First-principles data

Q: What does hybrid DFT (HSE06) give for Ra₂LaSbO₆ in R3̄?
A: The calculated band gap is 5.59 eV.

Task: estimate the M05-2X result for KNa₂PO₃S in Cm.
Answer: calculated band gap 7.97 eV

Q: What does hybrid DFT (HSE06) give for ordered HfSSe₀.₅Te₀.₅ in P3m1 (fixed Ti₂S₂SeTe cell)?
A: The calculated band gap is 0.00 eV.

Q: What does DSH give for NaAlSnPbO6 in R3?
A: The calculated band gap is 3.41 eV.

Task: estimate the r2SCAN+rVV10 result for NbSnSeTe₃ in P3m1.
Answer: calculated band gap 0.00 eV

Q: What does PBEsol+DMFT give for CoPt₂Sn in P4/mmm (remark: not the ground state)?
A: The calculated band gap is 0.00 eV.

Task: estimate the hybrid DFT (HSE06) result for V₆IrAl in Pm3̄.
Answer: calculated band gap 0.00 eV

Task: estimate the HSEsol+SOC result for ordered LaTa₀.₅Nb₁.₅Rh₂ in C222.
Answer: calculated band gap 0.00 eV

Task: estimate the WC result for ordered AuSn₀.₅Ge₀.₅As in P1.
Answer: calculated band gap 0.00 eV

Task: estimate the vdW-DF-cx result for Al₃N₂P in I4̄m2 (fixed Ga₃N₂P cell).
Answer: calculated band gap 0.00 eV

Task: estimate the DFT-PBEsol result for In2Ga2P3Sb in Amm2.
Answer: calculated band gap 0.00 eV

Task: estimate the hybrid DFT (HSE06) result for BaMnSn in P4/nmm.
Answer: calculated band gap 0.00 eV

Task: estimate the Hartree-Fock result for Na₂Cd₂F₄BrCl in I4mm.
Answer: calculated band gap 11.53 eV

Task: estimate the HISS result for BaZnGe in Cmcm.
Answer: calculated band gap 0.00 eV

Q: What does HISS give for aluminum in P6̄2m?
A: The calculated band gap is 0.00 eV.
Experiment gives Al (Fm-3m) a band gap of 0 eV (a metal, no gap).

Q: What does RS-DDH give for KSnS₃ in P1̄ (biaxially strained by -4.5% in the (001) plane)?
A: The calculated band gap is 2.72 eV.